Computed values

According to r2SCAN meta-GGA, hexagonal Y5NiPb3 in P63/mcm (remark: has imaginary modes; without LO-TO splitting) has a maximum zone-center phonon frequency (no LO-TO splitting) of 189 cm-1.
According to r2SCAN+rVV10, InSe in C2/m has a F_vib(50 K) of 22 meV/atom, a F_vib(100 K) of 15 meV/atom, a F_vib(200 K) of -13 meV/atom, a F_vib(298 K) of -51 meV/atom, a F_vib(600 K) of -214 meV/atom and a F_vib(1000 K) of -489 meV/atom.